DFT results

compound  symmetry  system  theory  remark  result
Ba3NbTi2O9  P-3m1  V_Ti× defect, supercell of 30 atoms  MS-PBEl  -  DOS near E_F (about ±0.4 eV) 0.592 states/eV per atom
BaSrZn2  R3m  Ba_Sr× defect, supercell of 28 atoms  SOGGA  -  DOS near E_F (about ±0.4 eV) 0.992 states/eV per atom
Cr2Co5Ni  I4/mmm  -  r²SCAN  doubtful  highest Gamma-point phonon wavenumber of the calculated cell 329.7 cm-1
AgCdInS3  Cm  -  HISS  -  calculated band-gap energy 1.73 eV
CaLaPTe  R3m  -  PBEsol  -  elastic Debye temperature θ_D 279.5 K
TaCu  -  (101) film, ≈10-Å-thick layer, film plane {221} in the underlying cubic frame, outermost Cu exchanged for Al  PBEsol  -  calculated band-gap energy 0.00 eV
Mg3Zn5S3O2SeTe2  Pmm2  -  HSE06  doubtful: it includes the strain energy of another functional's geometry  heat of formation -1.10 eV per atom
Y3Au3Ag3In2Ga  Imm2  -  r²SCAN  -  mean atomic volume 20.5 Å^3/atom
Hf6ZrTi2  P6/mmm  -  PBEsol  -  minimum optical phonon frequency ω_min at the Γ point (imaginary modes negative) 47.90 cm-1
Zr2NbSi2  P4/mbm  H_i× defect, 30-atom cell, chemical potentials of the pure elements  MACE-MPA-0 (machine-learned potential)  -  E_form -0.71 eV
CaNbPd6  P4/mmm  V_Pd× defect (next to 4 Nb and 8 Pd), supercell of 32 atoms  PBEsol  doubtful  DOS near E_F (about ±0.4 eV) 0.393 states/eV per atom
In2GaAl2As5  C2  (100) surface, 18.5 Å thick film  HSE06  -  calculated band-gap energy 1.66 eV
Ni6HfGe4  P-6m2  -  SCAN+rVV10  -  DOS near E_F (about ±0.4 eV) 0.486 states/eV per atom
TaWMo2  P4/mmm  -  HSE06  -  calculated band-gap energy 0.00 eV
K2SrCr2O8  R-3m  -  r²SCAN  -  heat of formation -2.35 eV per atom
Nb2N3  Pnma  -  PBEsol  -  mean atomic volume 9.8 Å^3/atom
Cs2CaCl2I2  I4/mmm  -  PBEsol  -  elastic constant C33 26.56 GPa; elastic constant C44 2.77 GPa; Poisson's ratio from the Hill-averaged bulk and shear moduli 0.306; polycrystalline longitudinal sound velocity 2.589 km/s; polycrystalline shear wave velocity 1.368 km/s; elastic Debye temperature θ_D 133.9 K
Tl3AsSeS2  Cm  -  PET-OMAD-S (machine-learned potential)  -  K_0 25 GPa
Ga4NAs3  Amm2  Si_Ga defect (next to 2 N), substituted fraction x = 1/16  r²SCAN  -  unit cell dimension a 3.964 angstrom; unit cell dimension b 7.593 angstrom; c-axis lattice parameter 10.66 angstrom; average distance from the dopant site to its 2 nearest neighbors 1.742 angstrom; relative change in volume per atom 2.278 %
K2NiF4-type Ca2SiO4  I4/mmm  (100) surface, 5.3 Å film  PBEsol  -  ionization potential 3.98 eV
Cd6S2Se3Te  P31m  (10-10) surface, 6.4 Å thick film  HSE06  -  mean distance to the closest neighbouring atom 2.543 angstrom; geometric slab thickness excluding atomic radii 4.733 angstrom; minimum nearest-neighbour distance 2.452 angstrom
BaHfSe3  Cmcm  H_i× defect, supercell of 30 atoms  HSE06  -  calculated widest band gap in the vicinity of the Fermi level 0.974 eV; calculated electronic gap between occupied and empty levels 0.000 eV
Ti4CrN5  I4/mmm  -  PBEsol  not the ground state  elastic constant C13 130.7 GPa; elastic constant C33 628.4 GPa; elastic constant C44 149.8 GPa; maximum local spin moment 2.010 μ_B; Poisson's ratio from the Hill-averaged bulk and shear moduli 0.239; polycrystalline longitudinal sound velocity 9.778 km/s
Ni2AgSi  P4/mmm  (110) surface, 9.7 Å thick film  HSE06  doubtful: it includes the strain energy of another functional's geometry  surface energy γ 1.29 J/m^2